trigonal Ge3S2Te4 (P3m1), at a pressure of 4 GPa | vdW-DF3-opt2 | N(E) within ~0.2 eV of E_F: 0.590 states/eV per atom
monoclinic C6H2Cl2O4 (P21/c) | HSE06+D3(BJ) | theoretical band gap: 1.9 eV
cubic Cr2Os (Fd-3m) | OFR2 | volume per atom: 12 Å^3/atom
hexagonal SrAg4Zn (P-6m2), biaxially strained by +3% in the (0001) plane, cell otherwise fixed | HSE | N(E) within ~0.2 eV of E_F: 0.399 states/eV per atom | strain energy E_s: 13.70 meV/atom | mean biaxial stress (tension positive): 2.993 GPa